{"compound": "orthorhombic germanium dichloride", "space_group": "P212121", "method": "hybrid DFT (HSE06)", "computed smallest valence-to-conduction band gap at the same k-point [eV]": 3.403}
{"compound": "Rh2O3(II)-type gallium oxide", "system": "under biaxial strain of +1% in the (100) plane", "method": "hybrid DFT (HSE06)", "computed smallest valence-to-conduction band gap at the same k-point [eV]": 4.299, "measured": "unstrained Ga2O3 (β, C2/m): smallest direct gap 4.9 eV (ARPES)"}
{"compound": "tetragonal PtAg8", "space_group": "I4/mmm", "method": "r2SCAN+rVV10", "atomic volume [Å3/atom]": 17}
{"compound": "MgLaSn2", "space_group": "P4/mmm", "method": "DFT (r2SCAN)", "remark": "without LO-TO splitting", "highest Γ-point phonon frequency [1/cm]": 188}
{"compound": "Ti3S3Se2Te", "space_group": "R3", "system": "+3.6% uniaxial strain along [0001]", "method": "rVV10", "DOS near E_F (about ±0.2 eV) [states/eV per atom]": 0.371, "strain energy E_s [meV per atom]": 3.136, "axial stress under uniaxial loading (tensile positive) [GPa]": 1.133}
{"compound": "ScInSe2", "space_group": "P63/mmc", "system": "+2% biaxial strain in the (0001) plane", "method": "GW (G0W0 from HSE06)", "computed energy gap [eV]": 0.6}
{"compound": "SnPo", "space_group": "F-43m", "method": "PET-MAD-S 1.6 (machine-learned potential)", "remark": "without LO-TO splitting", "highest Γ-point phonon frequency [1/cm]": 104}
{"compound": "tetragonal ScCuAg2", "space_group": "P4mm", "method": "SevenNet-0 (machine-learned potential)", "atomic volume [Å3/atom]": 18}
{"compound": "monoclinic IrCu2Al", "space_group": "P2/m", "method": "PET-OMAD-S (machine-learned potential)", "G_H [GPa]": 75.56, "Hill-averaged Young's modulus [GPa]": 199.5, "polycrystalline Poisson's ratio ν (Hill average)": 0.320, "longitudinal sound speed in the polycrystalline material [km/s]": 5.020, "transverse wave speed c_T in a polycrystalline solid [km/s]": 2.582, "θ_D from elastic constants [K]": 369.1}
{"compound": "orthorhombic indium vanadate", "system": "under biaxial strain of -1.5% in the (100) plane", "method": "TASK", "computed smallest valence-to-conduction band gap at the same k-point [eV]": 4.005}
{"compound": "tetragonal MoRhPt2Al4", "space_group": "P4mm", "method": "hybrid DFT (HSE06)", "computed energy gap [eV]": 0.0}
{"compound": "Y2H2SOSe2", "space_group": "Pm", "method": "DFT (LDA)", "CBM effective mass [m₀]": 1.07}
{"compound": "monoclinic Sr2SnO2Se2", "space_group": "C2/m", "method": "DFT (r2SCAN)", "average nearest-neighbor distance around Se (CN = 2) [Å]": 2.781}
{"compound": "cubic Laves phase YNi2", "system": "lattice taken from CmNi2", "method": "DFT-PBEsol", "net magnetization [μ_B/atom]": 0.0}
{"compound": "tetragonal RuCo2Al3", "space_group": "P4/mmm", "method": "DFT (r2SCAN)", "DOS near E_F (about ±0.2 eV) [states/eV per atom]": 0.352, "G_H [GPa]": 133.8, "Hill-averaged Young's modulus [GPa]": 329.0, "elastic stiffness constant C11 [GPa]": 354.8, "elastic stiffness constant C12 [GPa]": 116.9, "elastic stiffness constant C13 [GPa]": 128.9}
{"compound": "monoclinic K2HgBr2Cl2", "space_group": "C2/m", "method": "DFT (r2SCAN)", "mass density [g/cm³]": 3.811, "mean distance to the closest neighbouring atom [Å]": 2.847, "unit-cell edge length a [Å]": 14.96, "b lattice parameter [Å]": 4.297, "c [Å]": 8.028, "angle between the a and c axes of the conventional cell [degrees]": 120.6}
{"compound": "trigonal SrOs2O6", "space_group": "P-31m", "system": "under biaxial strain of +1% in the (0001) plane", "method": "DFT (r2SCAN)", "strain perpendicular to the (0001) plane [%]": -1.419}
{"compound": "rhombohedral In3Al2N2Sb3", "space_group": "R3m", "method": "DFT-PBEsol", "formation energy from the elements [eV/atom]": 0.1}
{"compound": "RbRhSe2", "space_group": "R3m", "method": "DFT (r2SCAN)", "atomic volume [Å3/atom]": 24}
{"compound": "rhombohedral tellurium disulfide", "space_group": "R-3m", "system": "under biaxial strain of -1% in the (0001) plane", "method": "r2SCAN+D3(BJ)", "strain energy E_s [meV per atom]": 1.808, "direction-averaged in-plane stress σ_ip (positive for tension) [GPa]": -1.196}
{"compound": "tetragonal ZrCuIn2", "space_group": "P4/mmm", "method": "hybrid DFT (HSE06)", "atomic volume [Å3/atom]": 20}
{"compound": "rhombohedral Rb2CdSnBr6", "space_group": "R3", "method": "DFT (r2SCAN)", "harmonic mean of the directional hole effective masses [m₀]": 0.683}
{"compound": "hexagonal Ti4PdInC2", "space_group": "P-6m2", "system": "same cell size and shape as Ti4CuInC2", "method": "DFT (r2SCAN)", "phonon-limited basal-plane resistivity at 300 K [uOhm cm]": 45.53, "phonon-limited electrical resistivity ρ_c at 300 K [uOhm cm]": 159.6, "electron-phonon coupling constant λ": 0.996, "electron MFP at 300 K [nm]": 3.598}
{"compound": "orthorhombic PtPd2Al", "space_group": "Fmmm", "method": "r2SCAN+SOC", "atomic volume [Å3/atom]": 15}
{"compound": "NbTa2Mo", "space_group": "Fm-3m", "method": "rev-vdW-DF2", "bulk elastic modulus [GPa]": 215}
{"compound": "tetragonal ordered K0.5Na0.5RbSe", "space_group": "P4mm", "method": "TASK", "CBM effective mass [m₀]": 0.40}
{"compound": "rhombohedral Si4As7N", "space_group": "R3", "method": "DFT-PBEsol", "DOS near E_F (about ±0.4 eV) [states/eV per atom]": 0.206, "E_mix (ref. SiN2 and SiAs2, both Pa-3) [meV per atom]": 155.2}
{"compound": "rhombohedral ordered BaS0.5Te0.5", "space_group": "R3m", "method": "mBEEF", "formation energy from the elements [eV/atom]": -2.0}
{"compound": "rhombohedral Na4RaP2", "space_group": "R-3m", "method": "PET-MAD-S 1.6 (machine-learned potential)", "formation energy from the elements [eV/atom]": -0.6}
{"compound": "monoclinic ordered Zr0.5Ti0.5Te2", "space_group": "C2/m", "system": "under 3 GPa pressure", "method": "r2SCAN+D3(BJ)", "maximum distance from Ti to its first-shell neighbors [Å]": 2.767, "relative volume change [%]": -7.774}
{"compound": "C40 titanium disilicide", "space_group": "P6222", "method": "rVV10", "DOS near E_F (about ±0.2 eV) [states/eV per atom]": 0.427}
{"compound": "HfRuIrAl", "space_group": "F-43m", "method": "DFT (r2SCAN)", "atomic volume [Å3/atom]": 15}